According to PBE0-D3(BJ) on r2SCAN+rVV10 geometries, the reaction B-O + HBr → B-Br + H-O of one molecule with one B-O bond in borophosphosilicate glass with three B and two P to 14 Si (modelled as Si28B6P4O75) (at one 1.38 Å bond picked for a low transition state, with the attacked B bonded to 3 O, and the leaving O to 1 B and 1 Si at an angle of 127° to the bond) (remark: the glass is a bond-switching model) has a computed zone-center band gap of the bare supercell before adding the molecule of 7.73 eV, a computed zone-center band gap of the supercell with the intact molecule next to the reaction site of 6.79 eV, a computed E_g(Γ) at the transition state of 6.38 eV and a computed band gap E_g of the simulation cell (Γ point, product) of 7.10 eV. At the PBE0-D3(BJ) on r2SCAN+rVV10 geometries level, the reaction In-O + HCl → In-Cl + H-O of one molecule with one In-O bond in glassy InGaZnO₄ (at one 2.2 Å bond picked as typical, with the attacked In bonded to 5 O, and the leaving O to 2 Zn and 2 In at angles of 103°, 104° and 105° to the bond) (remark: a learned potential made the glass; the molecule falls apart with no barrier) shows a computed band gap E_g of the simulation cell (Γ point, product) of 3.26 eV.